Relaxed structures from a DFT study of the gas-phase ligand exchange V(N(CH3)2)4 + AlCl3 → V(N(CH3)2)3Cl + Al(N(CH3)2)Cl2

They can include metastable forms and fragments. Learned potentials proposed many of the starting structures.

A free molecule (6 C, 1 Cl, 18 H, 3 N and 1 V atoms, doublet), relaxed in ωB97X-D3(BJ):
29
pbc="F F F"
V 0.381 -0.586 0.388
C 2.575 1.194 0.367
H 3.511 1.219 -0.221
H 2.765 0.572 1.255
H 2.355 2.227 0.701
N 1.487 0.636 -0.418
C 1.139 1.441 -1.57
H 0.866 2.474 -1.279
H 1.987 1.508 -2.278
H 0.283 1.001 -2.101
C -0.361 0.851 2.693
H 0.579 0.357 2.986
H -1.097 0.649 3.493
H -0.187 1.943 2.657
N -0.827 0.335 1.418
C -2.024 0.992 0.935
H -2.872 0.83 1.629
H -2.307 0.598 -0.051
H -1.878 2.085 0.837
C -1.788 -2.125 -0.648
H -1.65 -3.222 -0.652
H -2.173 -1.835 0.34
H -2.548 -1.873 -1.41
N -0.535 -1.443 -0.92
C 0.08 -1.844 -2.173
H 1.05 -1.342 -2.299
H -0.567 -1.583 -3.031
H 0.254 -2.935 -2.197
Cl 1.503 -2.122 1.548

The products' complex (1 Al, 8 C, 3 Cl, 24 H, 4 N and 1 V atoms, doublet), relaxed in ωB97X-D3(BJ):
41
pbc="F F F"
V -0.561 -0.074 -0.133
C 2.162 0.497 1.375
H 3.234 0.735 1.285
H 1.636 1.421 1.646
H 2.044 -0.22 2.199
N 1.638 -0.058 0.111
C 2.271 -1.367 -0.123
H 1.979 -1.772 -1.097
H 3.372 -1.277 -0.113
H 1.978 -2.089 0.657
C -0.624 -1.875 -2.008
H -0.13 -0.963 -2.394
H 0.025 -2.72 -2.299
H -1.603 -1.962 -2.509
N -0.778 -1.803 -0.566
C -1.62 -2.833 -0.003
H -2.649 -2.731 -0.394
H -1.238 -3.835 -0.267
H -1.656 -2.743 1.089
C -1.91 0.781 2.285
H -2.767 0.178 2.637
H -1.472 1.3 3.157
H -2.294 1.529 1.583
N -0.908 -0.064 1.653
C -0.332 -1 2.598
H 0.192 -0.482 3.422
H -1.129 -1.615 3.056
H 0.375 -1.676 2.099
C -0.564 2.002 -2.534
H -1.633 2.229 -2.422
H -0.461 1.147 -3.214
H -0.056 2.867 -2.996
N 0.038 1.698 -1.224
C -0.232 2.819 -0.303
H -1.32 2.952 -0.182
H 0.209 2.631 0.686
H 0.203 3.757 -0.686
Al 1.843 1.193 -1.287
Cl 2.277 0.204 -3.123
Cl -2.713 0.436 -0.8
Cl 3.174 2.788 -0.861

The reactants' complex (1 Al, 8 C, 3 Cl, 24 H, 4 N and 1 V atoms, doublet), relaxed in ωB97X-D3(BJ):
41
pbc="F F F"
V 0.002 -0.159 0.168
C -1.632 1.915 -1.035
H -2.505 1.418 -0.59
H -1.194 2.599 -0.289
H -1.975 2.517 -1.89
N -0.65 0.897 -1.474
C 0.466 1.54 -2.205
H 1.218 0.786 -2.47
H 0.944 2.321 -1.597
H 0.099 2.002 -3.137
C -1.649 0.808 2.259
H -2.739 0.977 2.183
H -1.396 0.685 3.329
H -1.145 1.717 1.9
N -1.25 -0.355 1.487
C -1.866 -1.576 1.965
H -1.483 -2.449 1.424
H -2.961 -1.545 1.818
H -1.664 -1.722 3.042
C 2.213 0.111 1.949
H 1.926 0.374 2.985
H 2.133 -0.98 1.841
H 3.275 0.393 1.814
N 1.367 0.783 0.976
C 1.451 2.223 1.095
H 0.735 2.722 0.428
H 2.46 2.59 0.83
H 1.236 2.561 2.128
C 0.303 -2.957 -0.58
H 0.412 -3.327 -1.613
H -0.768 -2.955 -0.351
H 0.822 -3.653 0.104
N 0.867 -1.62 -0.465
C 2.235 -1.566 -0.963
H 2.869 -2.297 -0.427
H 2.658 -0.564 -0.819
H 2.258 -1.813 -2.038
Al -1.538 -0.322 -2.673
Cl -0.094 -1.474 -3.725
Cl -2.667 0.868 -4.025
Cl -2.772 -1.47 -1.361
